DFT results

| crystal | space group | case | functional | remark | result |
|---|---|---|---|---|---|
| baddeleyite-type hafnium oxide | - | Ta at the Hf position paired with Y at the Hf position, charge +1, spin 1/2, about C1 symmetry, nucleus: Hf with 7 O at 2.06 to 2.18 Å, 2.15 Å from the atom with the most spin | DFT-HSE06 | the isotropic part lacks core polarization | ¹⁷⁷Hf Fermi contact hyperfine interaction -17.9 MHz; dipolar ¹⁷⁷Hf hyperfine coupling constant T (A∥ = a_iso + 2T) 0.71 MHz |
| Zn2SnO4 (P4122) with 3.12% of the Zn atoms replaced by Mo (7.7×10²⁰ cm⁻³) | - | charge-neutral periodic doping, site bonded to 6 oxygen atoms, cell fixed to the undoped r2SCAN lattice, no spin-orbit interaction | LAK on r²SCAN geometries | not checked against measurements | first moment of the minority-spin Mo d-derived conduction-band level, measured from the VBM 4.86 eV; onset of the minority-spin Mo d-derived conduction-band states above the VBM 4.47 eV; maximum energy of the minority-spin Mo d level within the conduction band above the VBM 5.15 eV; occupancy of the minority-spin Mo d level in the conduction band 0.0 %; share on Mo of the minority-spin Mo d level in the conduction band 59 % |
| wurtzite AlN(0001) thin-film capacitor with its top and bottom Pt(111) electrodes shorted together | - | 8 cation planes thick, fcc Pt strained to fit the film, abrupt single-domain model, with 1 N removed and 1 O added for each outermost cation at its top interface, polarized away from the top interface | TASK on r²SCAN+rVV10 geometries | not checked against measurements; an electrode reconstructed | internal electric field along the film normal (positive along the polarization) 4.8 MV/cm |
| monoclinic ZrO2 | P21/c | Ir on Zr's site, charge +3, spin 2, about C1 symmetry, nucleus: O with 1 Ir at 1.94 Å and 3 Zr at 2.31 to 2.76 Å, 1.94 Å from the atom with the most spin | r²SCAN on HSE06 geometries | - | ¹⁷O quadrupole coupling constant -3.70 MHz; spin-up minus spin-down electron count in the atom's Voronoi cell 0.301 electrons |
| amorphous SiO2 with 4.1 F atoms/nm² | - | surface O atom (bonded to 2 Si, and to Al of the adsorbate; 0.6 Å below the adsorbate-free surface's top heavy atom) beside intact adsorbed AlCl3, surface coverage 0.69 nm⁻² | r²SCAN ΔSCF on r²SCAN+rVV10 geometries | its lab check passed, but had no case like this; one small patch, and a learned potential made the glass; the surface is metastable, as it has a lower form | O 1s binding energy (referenced to the vacuum level of the adsorbate-free surface, calibrated to one measured line) 539.96 eV; O 1s binding energy shift relative to the substrate peak 1.16 eV; initial-state part of BE(O 1s) − BE(substrate O 1s) 1.32 eV; O 1s core-level shift from the substrate line (final-state part only) -0.16 eV |
| the reaction (CH3)2NNH2* → CH3N(CH2)NH2* + H* on Ru(0001) precovered with 1.9 chd per nm² | - | 1.59 nm² cell, chd: 1,3-cyclohexadiene | r²SCAN+rVV10//rev-vdW-DF2 | the same calculation in rev-vdW-DF2 missed its lab check on clean surfaces' barriers; any barrier to entering the layer is left out | transition-state energy relative to the gas-phase reactant -0.81 eV |
| sapphire (alumina) | - | Hg at the Al position, charge +1, spin 1, about C3 symmetry, nucleus: Al with 6 O at 1.82 to 1.97 Å, 2.9 Å from the atom with the most spin, mean of 3 alike | PBEsol on HSE06 geometries | - | quadrupole coupling constant CQ(²⁷Al) -2.80 MHz; spin-up minus spin-down electron count in the atom's Voronoi cell -0.003 electrons |
| the aqueous cleavage of the Si-H bond of SiH(OH)2-H by HF2⁻ | - | 3 further explicit waters, etchant at 1 mol/L, associative path | r²SCAN-D4/SMD//B3LYP-D4 | this method missed its lab check; the change with temperature is unreliable | log10(k_Eyring/s⁻¹) per bond at 80 °C with 1 mol/L etchant 5.9 |